DFT results

Crystal; Symmetry; Theory; Result
Bi2VTe5; Pm; r²SCAN+rVV10; computed band gap 0.2 eV
ZrWMoO7; C2/m; r²SCAN+rVV10; average volume per atom 16 Å³ per atom
Ga2Mo4O9; No. 147; r²SCAN+U; "shear modulus 72 GPa; E 194 GPa"
Cu2ZrO3; No. 2; DFT (r2SCAN); "ρ 5.88 g cm⁻³; energy relative to competing phases 93 meV/atom; crystal binding energy relative to isolated atoms 5.70 eV per atom"